First-principles data

dried amorphous SiO<sub>2</sub> surface exposing strained Si sites (free OH density 1.4 nm⁻²), reaction [C2H6N]* + MoO2Cl2 → Cl* + [C2H6N]MoO2Cl at a full inhibitor layer of (dimethylamino)trimethylsilane (bound by SiMe3(NMe2) → SiC3H9* + C2H6N*; 0.7 per nm²), 1.45 nm² cell by r2SCAN+rVV10 (remark: one patch of a glass that a learned potential made; the slab has a lower form) => net Bader charge of the reacting Si atom at the TS 3.24 e, net Bader charge of the reacting N atom at the TS -1.17 e, net Bader charge of the reacting Mo atom at the TS 2.48 e, net Bader charge of the reacting Cl atom at the TS -0.74 e
a-Si<sub>3</sub>N<sub>4</sub> surface bearing 4.3 NH<sub>2</sub> groups and 4.3 NH groups per nm², reaction BuCCH → C6H9* + H* (by C-H scission, opening one of the surface's Si-N bonds; BuCCH = 1-hexyne), 1.16 nm² cell by r2SCAN+rVV10 (remark: one patch of a glass that a learned potential made; the slab has a lower form) => net Bader charge of the reacting Si atom at the TS 3.15 e, net Bader charge of the reacting N atom at the TS -1.72 e, net Bader charge of the reacting C atom at the TS -0.09 e, net Bader charge of the reacting H atom at the TS 0.46 e
otherwise H-terminated 4H-SiC(000-1) with bilayer steps, reaction H(g) + Cl* → HCl(g) (abstraction by a radical) at a surface Si atom at a step's edge, a neighbouring Si bears H, 2.62 nm² cell by r2SCAN+rVV10 => net Bader charge of the reacting Si atom at the saddle point 2.55 e, net Bader charge of the reacting Cl atom at the saddle point -0.52 e, net Bader charge of the reacting H atom at the saddle point 0.05 e
hydroxylated α-Al2O3(0001), with 15.3 bridging OH per nm², reaction O-H* + O-Si(OEt)3* → (O)2Si(OEt)2* + EtOH (later ligand exchange; following O-H* + Si(OEt)4 → O-Si(OEt)3* + EtOH; the grafted Si is bonded to one O of the surface), 1.37 nm² cell by r2SCAN+rVV10 => net Bader charge of the reacting Si atom at the saddle point 3.32 e